Simulation summary

According to vdW-DF2, Ti(NMe2)4 adsorbed on bare RuAl(110) (undissociated, 1.00 molecules/nm²) has a minimum N-Ru distance between adsorbate N and surface Ru of 2.31 Å.
At the vdW-DF2 level, atomic N adsorbed on Ru(0001), with a quarter layer of O in hcp hollows (2×2) (coverage 0.99 per nm²) shows a minimum N-Ru distance between adsorbate N and surface Ru of 1.91 Å.